Simulation summary

According to r2SCAN+U, Rb₅Fe₃O₆ (I4̄2d) (remark: without LO-TO splitting) has a highest-frequency Γ mode without LO–TO splitting of 743 1/cm.

At the DFT (r2SCAN) level, CaP (P-62m) (remark: without LO-TO splitting) shows a highest-frequency Γ mode without LO–TO splitting of 437 1/cm.

According to r2SCAN+U, KMnPO₃F₃ (P2₁/c) (remark: without LO-TO splitting) has a highest-frequency Γ mode without LO–TO splitting of 1160 1/cm.

At the r2SCAN+U level, SrMnF₆ (R3̄m) (remark: has imaginary modes; without LO-TO splitting) shows a highest-frequency Γ mode without LO–TO splitting of 627 1/cm.

According to DFT (r2SCAN), YAgSiS₄ (P2₁/m) (remark: has imaginary modes; without LO-TO splitting) has a highest-frequency Γ mode without LO–TO splitting of 581 1/cm.

According to DFT (r2SCAN), praseodymium orthoborate (Pnma) (remark: without LO-TO splitting) has a highest-frequency Γ mode without LO–TO splitting of 1393 1/cm.

According to DFT (r2SCAN), BaMg₃(CO₃)₄ (R32) (remark: without LO-TO splitting) has a highest-frequency Γ mode without LO–TO splitting of 1545 1/cm.

According to DFT (r2SCAN), Zr₆NiGa₂ (P6̄2m) (remark: has imaginary modes; without LO-TO splitting) has a highest-frequency Γ mode without LO–TO splitting of 219 1/cm.

According to DFT (r2SCAN), NdZnAsO (P4/nmm) (remark: without LO-TO splitting) has a highest-frequency Γ mode without LO–TO splitting of 482 1/cm.

At the DFT (r2SCAN) level, KNO2 (P21/c) (remark: without LO-TO splitting) shows a highest-frequency Γ mode without LO–TO splitting of 1358 1/cm.

At the DFT (r2SCAN) level, Cs₂KBiF₆ (Fm3̄m) (remark: has imaginary modes; without LO-TO splitting) shows a highest-frequency Γ mode without LO–TO splitting of 467 1/cm.

At the r2SCAN+rVV10 level, MgCd₂Se₂S (Cmc2₁) (remark: without LO-TO splitting) shows a highest-frequency Γ mode without LO–TO splitting of 352 1/cm.

According to r2SCAN+rVV10, Fe₂Ga₂S₅ (P3̄m1) (remark: without LO-TO splitting) has a highest-frequency Γ mode without LO–TO splitting of 428 1/cm.

At the DFT (r2SCAN) level, YAuSnS3 (Cmcm) (remark: has imaginary modes; without LO-TO splitting) shows a highest-frequency Γ mode without LO–TO splitting of 347 1/cm.

At the r2SCAN+rVV10 level, MgAl₂Se₄ (R3̄m) (remark: without LO-TO splitting) shows a highest-frequency Γ mode without LO–TO splitting of 480 1/cm.

At the r2SCAN+rVV10 level, CuRuO4 (I41/a) (remark: has imaginary modes; without LO-TO splitting) shows a highest-frequency Γ mode without LO–TO splitting of 802 1/cm.